manganese phosphorus trisulfide (MnPS3) in C2/m, No. 12 / HSEsol (remark: not the ground state) / net magnetic moment: 1.00 μB per atom
RbFeTe2 in C2/c, No. 15, (100) in-plane biaxial strain of -0.75% / r²SCAN / net magnetic moment: 0.00 μB per atom
MnCoPdFe in P4mm, No. 99 / GGA-PBE / net magnetic moment: 2.09 μB per atom
Mn2Fe3Co3 in Pmm2, +3.6% uniaxial strain along [100] / GGA-PBEsol (remark: doubtful) / net magnetic moment: 0.39 μB per atom
TiSiN in I41md, No. 109, (001) in-plane biaxial strain of +1.6% / GGA-PBE / net magnetic moment: 0.22 μB per atom
Fe2AuNi in P2/m / optB88-vdW / net magnetic moment: 1.49 μB per atom
VCr2O6 in Cmmm, No. 65 / GGA-PBEsol / net magnetic moment: 0.56 μB per atom
YRu3Si2 in P6/mmm, on the lattice of YRu3Al2 / GGA-PBEsol / net magnetic moment: 0.00 μB per atom
FeIr3Sn4 in R3, +0.8% biaxial strain in the (0001) plane / RPBE (remark: not the ground state) / net magnetic moment: 0.20 μB per atom
WMn in R-3m, No. 166 / GGA-PBEsol (remark: not the ground state; doubtful) / net magnetic moment: 0.56 μB per atom
MgCd2Mn3Te6 in P4/mmm, No. 123, under 2 GPa pressure / LDA / net magnetic moment: 1.13 μB per atom
LiMnO2 in P2/c, +4.5% shear strain between [001] and [010] / PBE+U / net magnetic moment: 0.00 μB per atom
MnFe2Pt in Pmm2, No. 25, (100) in-plane biaxial strain of +2% / r²SCAN / net magnetic moment: 2.51 μB per atom
MgCr4O8 in F-43m, No. 216, (001) in-plane biaxial strain of +0.5% / GGA-PBE / net magnetic moment: 0.77 μB per atom
AgCo5Sn2 in Pm / LDA / net magnetic moment: 0.55 μB per atom
C14 Laves phase TiFe2 in P63/mmc / GGA-PBEsol / net magnetic moment: 0.30 μB per atom
PbMnCl2I2, freestanding sheet / PBEsol+U / net magnetic moment: 0.83 μB per atom
V3Al in Pm-3n, No. 223, ferromagnetic / GGA-PBE / net magnetic moment: 0.23 μB per atom
iron carbide (Fe3C) in Pnma, No. 62, (001) in-plane biaxial strain of -2.4% / PW91 / net magnetic moment: 1.19 μB per atom [measured: unstrained Fe3C (cementite, Pnma): saturation moment per atom = 1.2 μB (291 K, average per Fe atom at 18 C)]
cerium hexaboride (CeB6) in Pm-3m, No. 221, uniaxially strained by +1% along [111] / LDA / net magnetic moment: 0.10 μB per atom
MnNBr in P-6m2, on the lattice of ReNBr / HSE06 / net magnetic moment: 1.33 μB per atom
Nb4VS8 in P63/mmc / HSEsol / net magnetic moment: 0.15 μB per atom
Hf3CrMn2 in Fd-3m, No. 227 / GGA-PBE / net magnetic moment: 0.14 μB per atom
cuprous chromite (CuCrO2) in C2/m, No. 12, (001) in-plane biaxial strain of +0.5% / PW91 / net magnetic moment: 0.00 μB per atom